Simulation summary

r2SCAN run on ThVN₃ in R3m finished: calculated least direct gap = 1.71 eV
r2SCAN run on Zr2FeRh in Fm-3m finished: formation energy = -0.44 eV per atom
r2SCAN run on ZrNbMoN₅ in P2₁ finished: formation energy = -0.99 eV per atom
r2SCAN run on ZnMo₂O₅ in P2₁/c finished: volume = 11.2 Å³ per atom
r2SCAN+rVV10 run on SrAs₂O₆ in P6₃/mcm finished: density = 4.99 g/cm³, cohesive energy = 4.79 eV/atom
PBEsol run on NiPd₈B in C2/m finished: bulk modulus = 199 GPa
r2SCAN run on LaGaTeO₆ in P3̄1c finished: net magnetic moment = 0.00 μB per atom
r2SCAN+rVV10 run on MnGeS₃ in I4̄2d finished: volume = 22.3 Å³ per atom